CsAgSnBr4 (P2_1/m, No. 11) / r2SCAN+rVV10 / energy above hull: 59 meV/atom / cohesive energy: 2.96 eV/atom / density: 4.77 g/cm³ / formation energy with spin-orbit coupling: -1.051 eV/atom
ordered Ni3Ge0.2Si0.8 (P4/mmm, No. 123) / r2SCAN meta-GGA / electrons per atom (filled shells, Si 3p): 3.0 / band centre from the Fermi level (filled shells, Si 3p): -5.14 eV
Sc5PdAu4 (P4/mmm, No. 123) / r2SCAN meta-GGA / width of hyperbolic range: 0.00 eV / mean interband ε2 from 800 to 2500 nm: 16
fluorite AmO2 / r2SCAN meta-GGA / interband ε2 (0.5 eV): 20 / interband ε2 (0.75 eV): 6.3 / interband ε2 (1 eV): 1.2 / interband ε2 (1.25 eV): 3.7 / interband ε2 (1.5 eV): 4.8 / interband ε2 (2 eV): 1.4
Ca2IrN2 (I4/mmm, No. 139) / r2SCAN meta-GGA (remark: metallic, and in good metals electrons carry most of the heat) / bulk over shear modulus: 1.67 / longitudinal sound speed: 5.18 km/s / transverse sound speed: 2.99 km/s / mean sound speed: 3.32 km/s / Debye temperature: 391 K / minimum lattice thermal conductivity: 0.97 W/(m K)
HfPt6In (P4/mmm) / r2SCAN meta-GGA / formation energy: -0.83 eV per atom
Rb2K2BeAs2 (R-3m, No. 166) / r2SCAN+rVV10 shifted to the HSE06 gap / refractive index at long wavelengths: 2.18 / electronic permittivity: 4.77 / refractive index at 589 nm: 2.53 / birefringence at long wavelengths: 0.319 / birefringence at 589 nm: 0.527 / onset of direct absorption at 1 per μm: 2.32 eV
MgCrSF5 (P1, No. 1) / r2SCAN+U / bulk over shear modulus: 2.87 / longitudinal sound speed: 2.86 km/s / transverse sound speed: 1.39 km/s / mean sound speed: 1.57 km/s / Debye temperature: 178 K / minimum lattice thermal conductivity: 0.46 W/(m K)
Rb2KHfOF5 (I4mm, No. 107) / r2SCAN meta-GGA / mean Bader charge (Rb): 0.91 e / mean Bader charge (K): 0.88 e / mean Bader charge (Hf): 2.75 e / mean Bader charge (O): -1.33 e / mean Bader charge (F): -0.82 e
Tb2B2C3 (Cmmm, No. 65) / r2SCAN meta-GGA / plasma frequency: 3.40 eV / rms Fermi velocity: 6.11 ×10⁵ m/s / resistivity times mean free path: 28.4 ×10⁻¹⁶ Ω m² / lowest plasma frequency: 3.20 eV / highest plasma frequency: 3.49 eV / resistivity times mean free path along best axis: 25.4 ×10⁻¹⁶ Ω m²
NiPtCuZn (F-43m) / r2SCAN meta-GGA / electrons per atom (filled shells, Zn 3d): 10 / band centre from the Fermi level (filled shells, Zn 3d): -7.24 eV
CaRh6GeAs3 (P-6m2, No. 187) / r2SCAN meta-GGA / wavelength (dip in reflectance): 600 nm / reflectance (dip in reflectance): 51 %